Within DLPNO-CCSD(T)/CBS//B3LYP-D4 plus ωB97M-V/SMD solvation, the silicon nitride wet-etch step in which H2O cleaves the Si-N bond of the model cluster Si(OH)3-NHSiH3 in aqueous solution (without additional explicit water molecules, etchant 1 mol L⁻¹, direct path (no adduct)) (remark: this method missed its lab check; ωB97M-V's Si-N barriers are far below those from measured etch rates) is found to have an activation free energy at 25 °C (largest rise from the reactants or any earlier minimum) of 131.4 kJ/mol and a base-10 logarithm of the per-bond Eyring rate (s⁻¹) in neat water at 25 °C of -10.2.
the aqueous cleavage of the Zr-O bond of Zr(OH)3-OSi(OH)3 (a cluster model of a silicate of Zr) by HF with H3O⁺ (3 further explicit waters, etchant at 1 mol/L, its parts already together, a path on which the metal first binds the new group) was studied in ωB97M-V/C-PCM//B3LYP-D4 (remark: this method missed its lab check; the metal has fewer neighbors than in many solids, so may react far more easily than its film; the metal may hold too few waters; ωB97M-V's barriers on metals are below measured ones; forms with a further bridge, which can be much lower, were left out), where its activation free energy at 25 °C (largest rise from the reactants or any earlier minimum) equals 64.5 kJ/mol and its log10(k_Eyring/s⁻¹) per bond at 25 °C with 1 mol/L pre-associated etchant equals 1.5.
aqueous oxidation of an edge SiF2-Si linkage in an H-terminated 10-atom Si cluster that represents the (100) surface, by H2O2 in the presence of HCl (1 mol dm⁻³ preassociated etchant, 3 further water molecules treated explicitly, oxidation in more than one elementary step) was studied in r2SCAN-D4/SMD//B3LYP-D4 (remark: this method missed its lab check), where its activation free energy at 25 °C (largest rise from the reactants or any earlier minimum) equals 54.5 kJ/mol and its log10(k_Eyring/s⁻¹) per bond at 25 °C with 1 mol/L pre-associated etchant equals 3.3.
H3PO4-mediated hydrolytic Ge–Ge scission of GeH(GeH3)(OH)-GeH3, a cluster model for germanium, in water (microsolvated by 3 additional H2O, c(etchant) = 1 mol/L, direct path without an adduct) was studied in r2SCAN-D4/SMD//B3LYP-D4 (remark: this method missed its lab check; ωB97M-V's barriers for Ge and SiGe are far above those from measured etch rates), where its activation free energy at 25 °C (largest rise from the reactants or any earlier minimum) equals 142.5 kJ/mol and its log10 of the per-bond transition state theory rate in s⁻¹ at 25 °C in 1 M etchant equals -12.2.
H2F3⁻-mediated Si–O bond scission in the SiO2 model cluster Si(OSiH3)2(OH)-OH in water (3 extra explicit H2O, [etchant] = 1 M, associative alternative to the lowest pathway found) was studied in r2SCAN-D4/SMD//B3LYP-D4 (remark: this method missed its lab check), where its activation free energy at 25 °C (largest rise from the reactants or any earlier minimum) equals 43.0 kJ/mol.
acid hydrolysis of the Si–O bond in the SiO2 cluster model SiF3-OSiH3 by aqueous H3O⁺ (associative pathway, 2 additional explicit waters, etchant concentration 1 mol/L) was studied in DLPNO-CCSD(T)/CBS//B3LYP-D4 plus ωB97M-V/SMD solvation (remark: this method missed its lab check; probably too high, as the hydronium must stay beside the bond), where its activation free energy at 25 °C (largest rise from the reactants or any earlier minimum) equals 79.6 kJ/mol and its log10 of the per-bond transition state theory rate in s⁻¹ at 25 °C in 1 M etchant equals -1.1.
the aqueous cleavage of the Si-N bond of Si(NHSiH3)(NH2)2-NHSiH3 (a cluster model of silicon nitride) by the HO2⁻ anion with its O-O bond intact (associative pathway, 3 additional explicit waters, etchant concentration 1 mol/L) was studied in r2SCAN-D4/SMD//B3LYP-D4 (remark: this method missed its lab check; ωB97M-V's Si-N barriers are far below those from measured etch rates), where its activation free energy at 25 °C (largest rise from the reactants or any earlier minimum) equals 40.3 kJ/mol and its log10 of the per-bond transition state theory rate in s⁻¹ at 25 °C in 1 M etchant equals 5.7.
Within r2SCAN-D4/SMD//B3LYP-D4, the aqueous cleavage of the Ge-O bond of Ge(GeH3)(OH)2-OGeH3 (a cluster model of germanium's native oxide) by HF with H3O⁺ (1 M pre-complexed etchant, +3 explicit H2O, associative route) (remark: this method missed its lab check) is found to have an activation free energy at 25 °C (largest rise from the reactants or any earlier minimum) of 27.7 kJ/mol and a log10(k_Eyring/s⁻¹) per bond at 25 °C with 1 mol/L pre-associated etchant of 7.9.
the aqueous cleavage of the Si-As bond of SiF3-AsH2 (a cluster model of arsenic-doped silicon) by F⁻ (associative pathway, 3 additional explicit waters, etchant concentration 1 mol/L) was studied in PBE0-D3(BJ)/SMD//B3LYP-D4 (remark: this method missed its lab check), where its activation free energy at 25 °C (largest rise from the reactants or any earlier minimum) equals 52.1 kJ/mol and its log10 of the per-bond transition state theory rate in s⁻¹ at 25 °C in 1 M etchant equals 3.7.
the reaction in which OH⁻, accompanied by N(CH3)4⁺, splits the Si–N bond of the silicon nitride model fragment Si(NH2)(OH)2-NHSiH3 in an aqueous medium (1 M pre-complexed etchant, +3 explicit H2O, associative route) was studied in r2SCAN-D4/SMD//B3LYP-D4 (remark: this method missed its lab check; probably overstates the barrier, as another protonated group would leave first; ωB97M-V's Si-N barriers are far below those from measured etch rates), where its activation free energy at 25 °C (largest rise from the reactants or any earlier minimum) equals 54.5 kJ/mol and its log10(k_Eyring/s⁻¹) per bond at 25 °C with 1 mol/L pre-associated etchant equals 3.2.
the aqueous cleavage of the Si-Si bond of SiH3-SiH3 (a cluster model of silicon) by water (direct pathway with no adduct intermediate, in pure water, 2 extra water molecules treated explicitly) was studied in PBE0-D3(BJ)/SMD//B3LYP-D4 (remark: this method missed its lab check), where its activation free energy at 25 °C (largest rise from the reactants or any earlier minimum) equals 141.5 kJ/mol and its base-10 logarithm of the per-bond Eyring rate (s⁻¹) in neat water at 25 °C equals -12.0.
the aqueous cleavage of the Si-N bond of Si(NH2)2(OH)-N(SiH3)2 (a cluster model of silicon nitride) by OH⁻ with N(CH3)4⁺ (3 further explicit waters, etchant at 1 mol/L, its parts already together, an alternative to the lowest path found, associative path) was studied in ωB97M-V/C-PCM//B3LYP-D4 (remark: this method missed its lab check; ωB97M-V's Si-N barriers are far below those from measured etch rates), where its activation free energy at 25 °C (largest rise from the reactants or any earlier minimum) equals 58.8 kJ/mol.
wet-chemical oxidation of the Ge-Ge bond in the germanium model cluster Ge(GeH3)2(OH)-GeH3 by aqueous peracetic acid containing HF (1 mol dm⁻³ preassociated etchant, 3 further water molecules treated explicitly, oxidation in more than one elementary step) was studied in ωB97M-V/C-PCM//B3LYP-D4 (remark: this method missed its lab check; probably too high, as this functional overestimates saddles with a long O-O bond; ωB97M-V's barriers for Ge and SiGe are far above those from measured etch rates), where its activation free energy at 25 °C (largest rise from the reactants or any earlier minimum) equals 117.1 kJ/mol and its log10(k_Eyring/s⁻¹) per bond at 25 °C with 1 mol/L pre-associated etchant equals -7.7.
the H3O⁺-assisted aqueous reaction of H3PO4 with the low-k SiOCH model cluster Si(CH3)2(OH)-OSi(OH)3 that breaks the Si–O bond (1 M pre-complexed etchant, +3 explicit H2O, associative route) was studied in PBE0-D3(BJ)/SMD//B3LYP-D4 (remark: this method missed its lab check), where its activation free energy at 25 °C (largest rise from the reactants or any earlier minimum) equals 95.9 kJ/mol and its log10(k_Eyring/s⁻¹) per bond at 25 °C with 1 mol/L pre-associated etchant equals -4.0.
Within LC-ωPBE-D3(BJ)/SMD//B3LYP-D4, the aqueous cleavage of the Si-H bond of Si(OH)-H on an edge of a ten-atom cage cut from silicon and capped with H, as on a (100) face (a cluster model of silicon) by HF2⁻ with NH4⁺ (with 3 extra waters treated explicitly, 1 mol L⁻¹ preassembled etchant, via an associative path other than the lowest path identified) (remark: this method missed its lab check; rough, as a constrained structure stands in for a saddle) is found to have an activation free energy at 25 °C (largest rise from the reactants or any earlier minimum) of 102.0 kJ/mol.
the aqueous TaO(OH)2-OTaO(OH)2 + F⁻ reaction (Ta–O cleavage, Ta2O5 cluster model) (no additional explicit H2O molecules, 1 mol/L etchant, path in which the incoming group first binds to the metal) was studied in ωB97M-V/SMD//B3LYP-D4 (remark: this method missed its lab check; the metal has fewer neighbors than in many solids, so may react far more easily than its film; the metal may hold too few waters; with so few waters the barrier may be far off; ωB97M-V's barriers on metals are below measured ones; forms with a further bridge, which can be much lower, were left out), where its activation free energy at 25 °C (largest rise from the reactants or any earlier minimum) equals 82.9 kJ/mol and its log10 of the per-bond transition state theory rate in s⁻¹ at 25 °C in 1 M etchant equals -1.7.
the GeH2(SiH3)-SiH3 + HO2⁻ reaction in aqueous solution (Ge–Si bond oxidation, SiGe cluster model) (pathway other than the lowest located, oxidation via two or more elementary steps, 4 additional waters treated explicitly, 1 molar etchant) was studied in ωB97M-V/SMD//B3LYP-D4 (remark: this method missed its lab check; ωB97M-V's barriers for Ge and SiGe are far above those from measured etch rates), where its activation free energy at 25 °C (largest rise from the reactants or any earlier minimum) equals 50.3 kJ/mol.
Within ωB97M-V/SMD//B3LYP-D4, HF2⁻-driven scission of the Si–P bond of Si(OH)3–PH2, a cluster model of P-doped silicon, in aqueous solution (associative pathway, 3 additional explicit waters, etchant concentration 1 mol/L) (remark: this method missed its lab check) is found to have an activation free energy at 25 °C (largest rise from the reactants or any earlier minimum) of 45.6 kJ/mol, a log10 of the per-bond transition state theory rate in s⁻¹ at 25 °C in 1 M etchant of 4.8 and a base-10 logarithm of the second-order rate constant per bond in L/(mol·s) from the Eyring equation at 25 °C and infinite dilution of 4.8.
wet-chemical scission of the hafnium silicate model compound Hf(OSiH3)2(OH)–OSiH3 at its Hf–O bond by aqueous H2O2 along a pathway that conserves the O–O bond (with 3 extra explicit water molecules and 1 M etchant, route where the new group first attaches to the metal) was studied in ωB97M-V/C-PCM//B3LYP-D4 (remark: this method missed its lab check; the metal has fewer neighbors than in many solids, so may react far more easily than its film; the metal may hold too few waters; ωB97M-V's barriers on metals are below measured ones; forms with a further bridge, which can be much lower, were left out), where its activation free energy at 25 °C (largest rise from the reactants or any earlier minimum) equals 68.3 kJ/mol and its log10 of the per-bond transition state theory rate in s⁻¹ at 25 °C in 1 M etchant equals 0.8.
the aqueous cleavage of the Si-O bond of SiF3-OSi(OH)3 (a cluster model of SiO2) by HF2⁻ (6 further explicit waters, etchant at 1 mol/L, associative path) was studied in ωB97M-V/C-PCM//B3LYP-D4 (remark: this method missed its lab check), where its Gibbs free energy of activation ΔG‡ at 25 °C for the greatest climb from the reactants or any previously reached minimum (whether or not on the path) equals 27.3 kJ/mol and its log10 of the per-bond transition state theory rate in s⁻¹ at 25 °C in 1 M etchant equals 8.0.
the Si–Si oxidation reaction between the HO2⁻ anion and the SiH(SiH3)2–SiH3 molecular cluster model of silicon in water (no extra waters treated explicitly, 1 molar etchant, oxidation in multiple steps) was studied in r2SCAN-D4/SMD//B3LYP-D4 (remark: this method missed its lab check; with so few waters the barrier may be far off), where its activation free energy at 25 °C (largest rise from the reactants or any earlier minimum) equals 21.3 kJ/mol and its log10 of the per-bond transition state theory rate in s⁻¹ at 25 °C in 1 M etchant equals 9.1.
Within ωB97M-V/C-PCM//B3LYP-D4, HF2⁻-mediated Si–Ge bond scission in the SiGe model cluster SiF3-Ge(GeH3)3 in water (associative pathway, 3 additional explicit waters, etchant concentration 1 mol/L) (remark: this method missed its lab check; rough, as its top isn't a saddle; ωB97M-V's barriers for Ge and SiGe are far above those from measured etch rates) is found to have an activation free energy at 25 °C (largest rise from the reactants or any earlier minimum) of 41.1 kJ/mol and a log10 of the per-bond transition state theory rate in s⁻¹ at 25 °C in 1 M etchant of 5.6.
Within r2SCAN-D4/SMD//B3LYP-D4, scission of the Sn-O linkage in Sn(OH)3-OZn(OH)(H2O)2, a cluster model for an oxide containing In, Ga, Zn or Sn such as IGZO or ITO, by HF in water (3 additional explicit waters, etchant concentration 1 mol L⁻¹, via initial coordination of the entering ligand to the metal, not the lowest route located) (remark: this method missed its lab check; the metal has fewer neighbors than in many solids, so may react far more easily than its film; the metal may hold too few waters; ωB97M-V's barriers on metals are below measured ones; forms with a further bridge, which can be much lower, were left out) is found to have an activation free energy at 25 °C (largest rise from the reactants or any earlier minimum) of 62.8 kJ/mol.
the aqueous oxidation of the Ge-Ge bond of Ge(OH)2F-GeH3 (a cluster model of germanium) by HO2⁻ (3 further explicit waters, etchant at 1 mol/L, multistep oxidation) was studied in PBE0-D3(BJ)/SMD//B3LYP-D4 (remark: this method missed its lab check; ωB97M-V's barriers for Ge and SiGe are far above those from measured etch rates), where its activation free energy at 25 °C (largest rise from the reactants or any earlier minimum) equals 62.4 kJ/mol and its log10 of the per-bond transition state theory rate in s⁻¹ at 25 °C in 1 M etchant equals 1.9.